Simulation summary

Within PBE+D3(BJ), a sheet of V2CO2 [I-4m2] (2 layers) is found to have a net magnetic moment μ of 0.15 μ_B/atom.
Cr2In [I4/mmm] was studied in DFT (PBEsol), where its enthalpy of formation equals 0.27 eV atom⁻¹.
The (100) surface of Co2HfSi2 [I4/mmm] (7.4 Å film) was studied in DFT (PBEsol), where its near-Fermi-level density of states (DOS, window half-width ≈ 0.2 eV) equals 0.974 states/eV per atom.
ordered In₀.₆Ga₀.₄As(100) surface [Imm2] (film 8.4 angstroms in thickness) was studied in PBE0, where its computed minimum direct band gap equals 2.255 eV.
Within GFN1-xTB (tight binding), V_Mo⁰ (site 1 of 2) in NbWMo₂S₈ [Pmm2] (24 atoms per supercell) is found to have a near-Fermi-level density of states (DOS, window half-width ≈ 0.4 eV) of 0.563 states/eV per atom.
Ca₄Bi₂O(100) surface [I4/mmm] (film 11.7 angstroms in thickness) was studied in r2SCAN meta-GGA, where its electron work function equals 3.26 eV.
Within DFT (PBE), Zn_Mg⁰ (site 1 of 2) in ordered Mg₀.₂₅Cd₀.₅Zn₀.₁₂₅Hg₀.₁₂₅Te [Imm2] (pure-element reservoirs, 32-atom supercell) is found to have a defect formation enthalpy ΔH_f of 0.92 eV.
Within DFT (PBE), LiNO₂ [Imm2] is found to have a computed minimum direct band gap of 2.337 eV.